Calculated properties

r²SCAN run on cubic ordered In0.5Ga0.5 (Pm-3m, #221), neutral indium antisite on the gallium site, 32-atom cell (remark: doubtful) finished: near-Fermi-level density of states (DOS, window half-width ≈ 0.4 eV) = 0.465 states/eV per atom
HSE06@PBE run on HfZr3O8 (Amm2) finished: theoretical width of the largest electronic gap close to EF = 6.162 eV, theoretical HOMO-LUMO energy gap ΔEHL = 6.162 eV
GGA-PBEsol run on (11-20)-oriented trigonal ordered CdS0.5Se0.5 surface (P3m1, #156), 8.4 Å film finished: electron affinity χ = 4.26 eV
GGA-PBE run on (11-20)-oriented trigonal CaCd2P2 surface (P-3m1, #164), 6.4 Å film finished: ionisation energy = 4.46 eV
GGA-PBEsol run on Li3Ag (Fm-3m) finished: E_form = -0.13 eV per atom
GGA-PBE run on (1 0 0)-oriented orthorhombic Ni2GaSb surface (Pmn2_1, #31), 5.5 Å film finished: E_surf = 1.10 J/m2
WC run on triclinic ordered PdAs0.5P1.5 (P1, #1) (remark: doubtful: it includes the strain energy of another functional's geometry) finished: formation energy referenced to the C2/c phases of PdAs2 and PdP2 = 16.33 meV atom⁻¹
GGA-PBEsol run on (1 0 0)-oriented tetragonal Al3PAs2 surface (I-4m2, #119), 5.9 Å film finished: mean distance to the closest neighbouring atom = 2.403 Å, vertical distance between the film's topmost and bottommost nuclei = 4.478 Å, separation of the closest pair of atoms = 2.349 Å